Computed values

With RPBE on r2SCAN geometries, we obtain for substitutional Cu on the Ta site in amorphous Ta₅₀Si₂₀N₃₀ (averaged over the different sites) (remark: not checked against measurements; a learned potential made the glass) a substitution energy relative to bulk Cu and bulk Ta of 1.53 eV.
With r2SCAN+rVV10 on rescaled rev-vdW-DF2 geometries, we obtain for In in place of one Ir atom 4.6 Å below the stepped Ir(211) surface (remark: the same calculation in rev-vdW-DF2 missed its lab check on pure metals) a substitution energy of In for Ir (In referenced to gas-phase InH₃ minus 3/2 H₂, Ir to solid Ir) of -1.45 eV.
With r2SCAN+rVV10 on rescaled rev-vdW-DF2 geometries, we obtain for Rh(110) with one Rh atom 1.2 Å below the surface replaced by Mo (remark: the same calculation in rev-vdW-DF2 missed its lab check on pure metals) an E_f(Mo_Rh) with respect to solid Mo and Rh of -1.23 eV and an impurity segregation energy, E(this site) − E(same site type 5.2 Å deep) of -0.20 eV.
With BEEF-vdW on rescaled rev-vdW-DF2 geometries, we obtain for W in place of one Mo atom 1.5 Å below the Si-terminated Mo3Si(110) surface (remark: the same calculation in rev-vdW-DF2 missed its lab check on pure metals) an E_f(W_Mo) with respect to solid W and Mo of 0.33 eV and an impurity segregation energy, E(this site) − E(same site type 4.1 Å deep) of -0.03 eV.
Calculations on substitutional O on one Si site 4.4 Å below the Si-terminated (112) surface of tetragonal MoSi₂ (O moves off-site on relaxation) with rev-vdW-DF2 (remark: this method missed its lab check on pure metals) yield a substitution energy of O for Si (O referenced to gas-phase H₂O minus H₂, Si to solid Si) of 3.40 eV.
With r2SCAN+rVV10 on rescaled rev-vdW-DF2 geometries, we obtain for the Si-terminated C54 TiSi₂(111) slab with O substituted at one Si site 4.4 Å below the surface (axis convention a < b < c, O relaxes away from the substitutional site) (remark: the same calculation in rev-vdW-DF2 missed its lab check on pure metals; the clean surface is partly reconstructed) a substitution energy of O for Si (O referenced to gas-phase H₂O minus H₂, Si to solid Si) of 1.62 eV.
Calculations on Ru(0001) with one Ru atom 2.1 Å below the surface replaced by Co with RPBE on rescaled rev-vdW-DF2 geometries (remark: the same calculation in rev-vdW-DF2 missed its lab check on pure metals; its moment differs between functionals, so its structure may too) yield a substitutional formation energy referenced to ferromagnetic solid Co and to solid Ru of 0.39 eV.
Calculations on substitutional Ta at the Ru site 4.3 Å below the Al-terminated RuAl(100) surface with RPBE on rescaled rev-vdW-DF2 geometries (remark: the same calculation in rev-vdW-DF2 missed its lab check on pure metals) yield an E_f(Ta_Ru) with respect to solid Ta and Ru of 0.45 eV.
With BEEF-vdW on rescaled rev-vdW-DF2 geometries, we obtain for Mo(110) with one Mo atom 4.4 Å below the surface replaced by Mn (remark: the same calculation in rev-vdW-DF2 missed its lab check on pure metals) an energy change on replacing one Mo with Mn (free-atom Mn and solid Mo references) of -2.87 eV.
With r2SCAN+rVV10 on rescaled rev-vdW-DF2 geometries, we obtain for Pt filling a single Rh vacancy 0.8 Å beneath the MnP-type RhSi(011) surface with Si termination (indices refer to a cell with b < a < c) (remark: the same calculation in rev-vdW-DF2 missed its lab check on pure metals) an E_f(Pt_Rh) with respect to solid Pt and Rh of -0.14 eV and an impurity segregation energy, E(this site) − E(same site type 3.3 Å deep) of -0.25 eV.
Calculations on substitutional N at the Ta site 1.3 Å below the Al-terminated Al₃Ta(110) surface (N moves off-site on relaxation) with rev-vdW-DF2 (remark: this method missed its lab check on pure metals) yield a substitution energy of N for Ta (N referenced to gas-phase NH₃ minus 3/2 H₂, Ta to solid Ta) of 2.00 eV and an impurity segregation energy, E(this site) − E(same site type 4.0 Å deep) of 0.06 eV.
With r2SCAN+rVV10 on rescaled rev-vdW-DF2 geometries, we obtain for the Mg_Co defect 4.1 Å beneath the Al/Co-terminated (110) surface of CoAl (remark: the same calculation in rev-vdW-DF2 missed its lab check on pure metals; the slab may have a lower magnetic state) a formation energy of substitutional Mg on the Co site, referenced to solid Mg and ferromagnetic solid Co of 2.54 eV.
With PBEsol on r2SCAN geometries, we obtain for substitutional Al on the Ta site in amorphous Ta₃₉Al₁₄N₄₇ (averaged over the different sites) (remark: not checked against measurements; a learned potential made the glass) a substitution energy relative to bulk Al and bulk Ta of 0.95 eV.
With BEEF-vdW on rescaled rev-vdW-DF2 geometries, we obtain for Cu occupying a single Al vacancy 5.5 Å below the γ-TiAl(110) surface with Al termination (hkl relative to the axes of the 4-atom unit cell) (remark: the same calculation in rev-vdW-DF2 missed its lab check on pure metals) an E_f(Cu_Al) with respect to solid Cu and Al of 0.73 eV.
Calculations on Ni/Si-terminated NiSi(111) with one Ni atom 1.7 Å below the surface replaced by H (axes b < a < c, H sits at the side of the vacancy, whose formation is included) with RPBE on rescaled rev-vdW-DF2 geometries (remark: the same calculation in rev-vdW-DF2 missed its lab check on pure metals) yield a substitution energy (H taken from gaseous ½ H2, Ni returned to ferromagnetic solid Ni) of 1.91 eV and an impurity segregation energy, E(this site) − E(same site type 4.0 Å deep) of -0.59 eV.
Calculations on the Al_Si defect 1.9 Å beneath the Co/Si-terminated (110) surface of CoSi₂ with rev-vdW-DF2 (remark: this method missed its lab check on pure metals) yield an E_f(Al_Si) with respect to solid Al and Si of 0.05 eV and an impurity segregation energy, E(this site) − E(same site type 3.8 Å deep) of 0.02 eV.
Calculations on the As_Ni defect 4.2 Å beneath the Al/Ni-terminated (110) surface of NiAl with rev-vdW-DF2 (remark: this method missed its lab check on pure metals) yield an As_Ni defect formation energy with chemical potentials from gas-phase AsH₃ minus 3/2 H₂ for As and the ferromagnetic elemental solid for Ni of 1.87 eV.
With BEEF-vdW on rescaled rev-vdW-DF2 geometries, we obtain for Ga substituting for one Si atom at a depth of 2.7 Å in Si-terminated IrSi(011) (indices refer to a cell with b < a < c) (remark: the same calculation in rev-vdW-DF2 missed its lab check on pure metals) a substitution energy of Ga for Si (Ga referenced to gas-phase GaH₃ minus 3/2 H₂, Si to solid Si) of -0.55 eV and an impurity segregation energy, E(this site) − E(same site type 4.5 Å deep) of -0.16 eV.
Calculations on one Ta atom in W(110) (substitutional site, top surface layer) with RPBE on rescaled rev-vdW-DF2 geometries (remark: the same calculation in rev-vdW-DF2 missed its lab check on pure metals) yield an E_f(Ta_W) with respect to solid Ta and W of -0.63 eV and an impurity segregation energy, E(this site) − E(same site type 4.4 Å deep) of -0.15 eV.
With r2SCAN+rVV10 on rescaled rev-vdW-DF2 geometries, we obtain for Ta(110) with one Ta atom 4.6 Å below the surface replaced by Ge (remark: the same calculation in rev-vdW-DF2 missed its lab check on pure metals) an E_f(Ge_Ta) with respect to solid Ge and Ta of -0.50 eV.
Calculations on substitutional In on the Ta site in amorphous Ru₅₀Ta₅₀ (averaged over the different sites) with RPBE on r2SCAN geometries (remark: not checked against measurements; a learned potential made the glass; only 2 sites gave a value) yield a substitution energy relative to bulk In and bulk Ta of 0.90 eV.
With RPBE on rescaled rev-vdW-DF2 geometries, we obtain for substitutional F on one Si site 4.4 Å below the Si-terminated (112) surface of tetragonal WSi₂ (remark: the same calculation in rev-vdW-DF2 missed its lab check on pure metals) an incorporation energy of F in place of Si (F supplied by gaseous HF minus ½ H₂, displaced atom going to crystalline Si) of 3.75 eV.
With rev-vdW-DF2, we obtain for the B_Sc defect 0.2 Å beneath the Al/Sc-terminated (111) surface of Al₃Sc (B moves off-site on relaxation) (remark: this method missed its lab check on pure metals; metastable, as a structure with a displaced host atom lies lower) a substitution energy of B for Sc (B referenced to gas-phase BH₃ minus 3/2 H₂, Sc to solid Sc) of 2.08 eV and an impurity segregation energy, E(this site) − E(same site type 4.9 Å deep) of -0.64 eV.
With BEEF-vdW on rescaled rev-vdW-DF2 geometries, we obtain for B substituting for one Si atom at a depth of 1.9 Å in Si-terminated TaSi₂(101̄2) (B moves off-site on relaxation) (remark: the same calculation in rev-vdW-DF2 missed its lab check on pure metals) a substitution energy of B for Si (B referenced to gas-phase BH₃ minus 3/2 H₂, Si to solid Si) of 0.50 eV and an impurity segregation energy, E(this site) − E(same site type 4.2 Å deep) of -0.11 eV.